| formula | system | theory | remark | result |
|---|---|---|---|---|
| oxygen vacancy near the a-HfO2/a-Al2O3 interface | mixed Al/Hf coordination (1 Al, 3 Hf), 0.5 Å inside a-HfO2 from interface 2 | hybrid DFT (HSE06) | one site in one model; a metastable level; this method missed its lab check | transition level above valence band of amorphous HfO2 (+1/0) 3.37 eV; transition level below conduction band of amorphous HfO2 (+1/0) 2.19 eV; transition level above valence band of amorphous Al2O3 (+1/0) 3.12 eV; transition level below conduction band of amorphous Al2O3 (+1/0) 2.31 eV; transition level above valence band of amorphous HfO2 (0/-1) 4.82 eV; transition level below conduction band of amorphous HfO2 (0/-1) 0.73 eV |
| oxygen vacancy near the a-HfO2/a-SiO2 interface | mixed Hf/Si coordination (1 Hf, 1 Si), 0.3 Å inside a-HfO2 from interface 1 | HISS | one site in one model; a metastable level in HSE06; a lower structure may be missing; the same calculation in HSE06 missed its lab check | transition level above valence band of amorphous HfO2 (+2/+1) 4.53 eV |